Simulation summary

a photodiode's simulation (drift-diffusion, with HSE06's gap and AMSET on r2SCAN's bands) run on VInO4 (space group Cmcm) finished: photodiode f_3dB = 0.68 GHz, bandwidth-efficiency product = 0.67 GHz, J_sat = 86.0 A/cm², quantum efficiency η at λ = 248 nm = 99 %
a photodiode's simulation (drift-diffusion, with HSE06's gap and AMSET on r2SCAN's bands) run on Na2UO4 (space group Pbam) finished: photodiode f_3dB = 0.11 GHz, bandwidth-efficiency product = 0.11 GHz, J_sat = 7.1 A/cm², quantum efficiency η at λ = 248 nm = 100 %
a photodiode's simulation (drift-diffusion, with HSE06's gap and AMSET on r2SCAN's bands) run on KScMo2O8 (space group P-3m1) finished: photodiode f_3dB = 0.74 GHz, bandwidth-efficiency product = 0.74 GHz, J_sat = 53.0 A/cm², quantum efficiency η at λ = 193 nm = 100 %
a photodiode's simulation (drift-diffusion, with HSE06's gap and AMSET on r2SCAN's bands) run on ordered Mg0.75Cd0.25O (space group Cm) finished: photodiode f_3dB = 6.28 GHz, bandwidth-efficiency product = 6.28 GHz, J_sat = 245.8 A/cm², quantum efficiency η at λ = 248 nm = 100 %
a photodiode's simulation (drift-diffusion, with HSE06's gap and AMSET on r2SCAN's bands) run on ZrP2Se6 (space group R3) finished: photodiode f_3dB = 0.82 GHz, bandwidth-efficiency product = 0.82 GHz, J_sat = 53.5 A/cm², quantum efficiency η at λ = 355 nm = 100 %
a photodiode's simulation (drift-diffusion, with HSE06's gap and AMSET on r2SCAN's bands) run on Zn2Pb3O8 (space group C2/m) finished: photodiode f_3dB = 9.13 GHz, bandwidth-efficiency product = 9.13 GHz, J_sat = 782.5 A/cm², quantum efficiency η at λ = 355 nm = 100 %
a photodiode's simulation (drift-diffusion, with HSE06's gap and AMSET on r2SCAN's bands) run on HfZnN2 (space group P3m1) (remark: for evenly absorbed light, since the calculation absorbs none) finished: photodiode f_3dB = 12.81 GHz, J_sat = 13684.4 A/cm²
a photodiode's simulation (drift-diffusion, with HSE06's gap and AMSET on r2SCAN's bands) run on DyCu3S3 (space group R-3) finished: photodiode f_3dB = 2.53 GHz, bandwidth-efficiency product = 2.53 GHz, J_sat = 217.7 A/cm², quantum efficiency η at λ = 355 nm = 100 %
a photodiode's simulation (drift-diffusion, with HSE06's gap and AMSET on r2SCAN's bands) run on MgBiO3 (space group R3) finished: photodiode f_3dB = 0.60 GHz, bandwidth-efficiency product = 0.01 GHz, J_sat = 218.1 A/cm², quantum efficiency η at λ = 355 nm = 1 %
a photodiode's simulation (drift-diffusion, with HSE06's gap and AMSET on r2SCAN's bands) run on CdGeTeO6 (space group P312) finished: photodiode f_3dB = 5.43 GHz, bandwidth-efficiency product = 5.43 GHz, J_sat = 318.7 A/cm², quantum efficiency η at λ = 193 nm = 100 %
a photodiode's simulation (drift-diffusion, with HSE06's gap and AMSET on r2SCAN's bands) run on Sb2S3 (space group Pnma) finished: photodiode f_3dB = 5.96 GHz, bandwidth-efficiency product = 5.96 GHz, J_sat = 4846.2 A/cm²
a photodiode's simulation (drift-diffusion, with HSE06's gap and AMSET on r2SCAN's bands) run on ZrPbO4 (space group P2/c), wavelength: 248, thickness: 2000, diameter: 50, bias: 3, gap: HSE06, bands: semilocal finished: photodiode f_3dB = 3.71 GHz, quantum efficiency η at λ = 248 nm = 100 %, bandwidth-efficiency product = 3.71 GHz, J_sat = 410.1 A/cm²
a photodiode's simulation (drift-diffusion, with HSE06's gap and carriers and r2SCAN+rVV10's spectrum) run on ZrHg3S2Cl6 (space group P21/c), wavelength: 266, thickness: 1000, diameter: 30, bias: 2, gap: HSE06, bands: hse06 finished: photodiode f_3dB = 0.77 GHz, quantum efficiency η at λ = 266 nm = 100 %, bandwidth-efficiency product = 0.77 GHz, J_sat = 107.4 A/cm²
a photodiode's simulation (drift-diffusion, with HSE06's gap and AMSET on r2SCAN's bands) run on BaZnBO3F (space group P-6) (remark: for evenly absorbed light, since the calculation absorbs none) finished: photodiode f_3dB = 3.39 GHz, J_sat = 2506.7 A/cm²
a photodiode's simulation (drift-diffusion, with HSE06's gap and AMSET on r2SCAN's bands) run on AlNaP2S6 (space group Fdd2) finished: photodiode f_3dB = 3.78 GHz, bandwidth-efficiency product = 3.78 GHz, J_sat = 271.3 A/cm², quantum efficiency η at λ = 213 nm = 100 %
a photodiode's simulation (drift-diffusion, with HSE06's gap and carriers and r2SCAN's spectrum) run on AgZn2GaO4 (space group I-42m) (remark: for evenly absorbed light, since the calculation absorbs none) finished: photodiode f_3dB = 0.34 GHz, J_sat = 53.9 A/cm²